Calculated properties

When tricarbonyl(trimethylenemethane)ruthenium adsorbed on OCH3-functionalized α-cristobalite SiO2(101) (4.9 groups nm⁻²) (surface cell area 1.63 nm², p = 10 Pa) is calculated with transition-state theory on rev-vdW-DF2//r2SCAN+rVV10 (remark: not checked against measurements), the base-10 logarithm of the equilibrium fractional coverage of the intact adsorbate at 250 °C, without reactions is -9.8. We ran transition-state theory on optB88-vdW//r2SCAN+rVV10 on MoF6 adsorbed on (0001) surface of β-Si3N4 bearing 6.0 Si-H bonds and 6.0 NH groups per square nanometer (surface cell area 1.50 nm², p = 10 Pa) (remark: not checked against measurements; includes a rearrangement of the surface; the adsorbed molecule has a nearly broken bond) and found that its base-10 logarithm of the equilibrium fractional coverage of the intact adsorbate at 250 °C, without reactions is -0.2. We ran rev-vdW-DF2//r2SCAN+rVV10 on the reaction Si-H* + MoCl5 → Si-Cl* + MoHCl4 on Si(100)-2×1 fully covered by H–Si–Si–NH2 dimers with the same orientation along the row (surface cell area 1.18 nm²) (remark: r2SCAN+rVV10 missed its lab check on barriers) and found that its ETS relative to the separated reactants is -0.54 eV. When the reaction Si-H* + MoOCl4 → Si-Cl* + MoHOCl3 on hydrogen-passivated Si0.5Ge0.5(100)-(2×1) surface with a single H on every dimer atom (surface cell area 1.22 nm²) is calculated with HSE06-D3(BJ)//r2SCAN+rVV10 with a ωB97M-V cluster correction (remark: not checked against measurements; one random arrangement of the alloy), the net reaction energy with reactants and products at infinite separation is -0.55 eV. We ran transition-state theory on r2SCAN+rVV10 on the reaction O-H* + Hf(NMe2)4 → O-Hf(NMe2)3* + HNMe2 (Hf(NMe2)4 = tetrakis(dimethylamido)hafnium) at a full inhibitor layer of 3-hexyne (bound by hexyne → C6H10*; 0.6 per nm²) on model Ru native oxide: disordered RuO2 overlayer on Ru(0001), 3.8 OH per nm² (surface cell area 1.57 nm², p = 10 Pa) (remark: not checked against measurements; an unconfirmed saddle; one patch of a glass that a learned potential made; with estimated vibrations) and found that its Arrhenius activation energy at 250 °C, relative to the adsorbed state is 0.62 eV, its log10(ν / s⁻¹) of the reaction out of the adsorbed state at 250 °C is 13.1, its log10 of the first-order rate constant for reaction of the adsorbed species, in s⁻¹, at 250 °C is 7.1, its log10 of the rate constant of the reverse reaction in s⁻¹ at 250 °C is 4.4 and its log10 of the reactive sticking probability at 250 °C is 0.0. We ran transition-state theory on ωB97M-V//r2SCAN+rVV10 on the reaction C6H5FN* + H* → FC6H4NH2 at a full inhibitor layer of FC6H4NH2 (bound by FC6H4NH2 + OH* → C6H5NF* + H2O; 3.3 per nm²) on a-HfO2 slab with 6.7 surface OH per nm² (surface cell area 1.19 nm²) (remark: r2SCAN+rVV10 missed its lab check on layers' densities and losses; one patch of a glass that a learned potential made; with estimated vibrations) and found that its common logarithm of the net per-site reaction rate in s⁻¹ at 150 °C, competition from other reactions ignored is -1.9, its common logarithm of the net per-site reaction rate in s⁻¹ at 250 °C, competition from other reactions ignored is 1.4, its common logarithm of the net per-site reaction rate in s⁻¹ at 350 °C, competition from other reactions ignored is 3.4 and its common logarithm of the net per-site reaction rate in s⁻¹ at 450 °C, competition from other reactions ignored is 4.8. We ran transition-state theory on optB88-vdW//r2SCAN+rVV10 on the reaction MoF6 → MoF5* + F* (with one of the surface's O pulled off it and onto the Mo) on a-InGaZnO4 slab with 6.9 surface OH per nm² (surface cell area 1.16 nm², p = 10 Pa) (remark: r2SCAN+rVV10 missed its lab check on sticking probabilities; a lower, reacted state exists; an approximate top, which may be no true saddle; one patch of a glass that a learned potential made; other bonds change too; the saddle covers only part of the step; the saddle may be that of another motion; the slab has a lower form; with estimated vibrations) and found that its log10 of the rate constant of the reverse reaction in s⁻¹ at 250 °C is 10.6. When tricarbonyl(trimethylenemethane)ruthenium adsorbed on a full inhibitor layer of benzoic acid (bound by PhCOOH → C7H5O2* + ½ H2; 1.9 per nm²), less one molecule per cell, on pristine Ru(0001) (surface cell area 1.57 nm²) is calculated with r2SCAN+rVV10, the d_min(Ru_mol–Ru_surf) is 2.69 Å, the d_min(C_molecule–Ru_surface) is 1.92 Å, the height of the precursor's Ru relative to the undisturbed layer's topmost non-H atom is 0.1 Å and the net Bader charge on the adsorbed molecule is -1.19 e. When the reaction Ru(CO)3(tmm·H)* + H2 → RuH(CO)3(tmm·H)* + H* (with that H on an atom that held the fragment) on TiN(111), with a full layer of O in the places of the next N, and H on one O in three, carrying the product of O-H* + Ru(tmm)(CO)3 → O-Ru(CO)3(tmm·H)* (surface cell area 0.93 nm²) is calculated with rev-vdW-DF2//r2SCAN+rVV10 (remark: not checked against measurements; from a constrained structure, not a true saddle; the precursor's own reaction is doubtful; the reference surface relaxed to a lower form), the reaction barrier from the adsorbed state is 0.55 eV and the ETS relative to the separated reactants is 0.44 eV. When the reaction O-[C3H9Si]* + AlMe2(OiPr) → O-AlMe(OiPr)* + [C3H9Si]Me (AlMe2(OiPr) = isopropoxodimethylaluminium) at a full inhibitor layer of (dimethylamino)trimethylsilane (bound by SiMe3(NMe2) + H* → SiC3H9* + C2H7N; 2.7 per nm²) on a-Al2O3 slab with 7.2 surface OH per nm² (surface cell area 1.11 nm², p = 10 Pa) is calculated with transition-state theory on optB88-vdW//r2SCAN+rVV10 (remark: not checked against measurements; one patch of a glass that a learned potential made; the slab has a lower form; with estimated vibrations), the common logarithm of the net per-site reaction rate in s⁻¹ at 150 °C, competition from other reactions ignored is -6.9, the common logarithm of the net per-site reaction rate in s⁻¹ at 250 °C, competition from other reactions ignored is -6.5 and the common logarithm of the net per-site reaction rate in s⁻¹ at 350 °C, competition from other reactions ignored is -6.2. When the reaction [C6H6N]* + MoCl5 → Cl* + [C6H6N]MoCl4 at a full inhibitor layer of aniline (bound by aniline + OH* → C6H6N* + H2O; 3.3 per nm²) on hexagonal-phase La2O3(0001) hydroxylated to 10.0 OH groups/nm² (surface cell area 1.20 nm²) is calculated with HSE06-D3(BJ)//r2SCAN+rVV10 (remark: not checked against measurements; from a constrained structure, not a true saddle; the constraint may raise the top; the slab has a lower form; the surface has many forms, and lower ones may exist), the ETS relative to the separated reactants is -0.77 eV. We ran rev-vdW-DF2//r2SCAN+rVV10 on the reaction [C4H10O3P]H* + MoF6 → [C4H10O3P]MoF5* + HF at a full inhibitor layer of butylphosphonic acid (bound by BuPO3H2 → PC4H10O3* + ½ H2; 5.4 per nm²) on pristine W(110) (surface cell area 1.48 nm²) (remark: not checked against measurements; an unconfirmed saddle; its electronic state is in doubt) and found that its ETS relative to the separated reactants is -0.43 eV.